a free-standing (101) film of 6 cation layers cut from tetragonal (P42/nmc) Hf0.5Zr0.5O2, indexed on a 3.6 × 3.6 × 5.2 Å cell, Hf and Zr in alternate planes, bare, doped with 1 Si for Hf per 45 Å² cell, dopants in the outermost cation layer by LDA on r²SCAN+rVV10 geometries (remark: not checked against measurements; the doped film is only metastable) => energy of solution of silicon from α-cristobalite, releasing monoclinic HfO2 0.564 eV per Si, change in vacuum-level discontinuity on dopant incorporation (surface near the dopants minus remote surface) 0.09 eV